{"formula": "KLiHgF₆", "sg": "P312, #149", "xc": "r2SCAN", "lattice constant a [Å]": 5.369, "lattice constant c [Å]": 5.792}
{"formula": "Mg₃Al₁₃", "sg": "Amm2, #38", "xc": "r2SCAN", "lattice constant a [Å]": 8.161, "lattice constant b [Å]": 8.174, "lattice constant c [Å]": 8.149}
{"formula": "NbMo₃S₆Se₂", "sg": "Pm, #6", "xc": "r²SCAN+D3(BJ)", "lattice constant a [Å]": 5.619, "lattice constant b [Å]": 3.246, "lattice constant c [Å]": 12.39}
{"formula": "trirutile-type magnesium tantalate", "case": "point defect Ca_{Ta}, substituted fraction x = 1/8", "xc": "PBEsol", "lattice constant a [Å]": 4.767, "lattice constant c [Å]": 9.327, "mean distance from the doped site to its 6 nearest neighbours [Å]": 2.246, "change in volume per atom [%]": 3.244}
{"formula": "Fe₂CoNi₅", "sg": "Pbam, #55", "xc": "r2SCAN", "lattice constant a [Å]": 4.980, "lattice constant b [Å]": 9.971, "lattice constant c [Å]": 3.495}
{"formula": "SrB₂PtO₆", "sg": "R3̄, #148", "xc": "r2SCAN", "lattice constant a [Å]": 4.860, "lattice constant c [Å]": 16.91}
{"formula": "RuAl₂", "sg": "I4/mmm, #139", "case": "point defect Mg_{Ru}, substituted fraction x = 1/9", "xc": "r2SCAN", "lattice constant a [Å]": 3.141, "lattice constant c [Å]": 8.505, "mean distance from the doped site to its 14 nearest neighbours [Å]": 2.829, "change in volume per atom [%]": 1.953}
{"formula": "BaZn₂Al₅", "sg": "Immm, #71", "xc": "r2SCAN", "lattice constant a [Å]": 4.264, "lattice constant b [Å]": 7.347, "lattice constant c [Å]": 10.19, "density [g/cm³]": 4.192, "mean distance to the nearest neighbour [Å]": 2.659, "mean distance from Al to its 2 nearest neighbours [Å]": 2.611}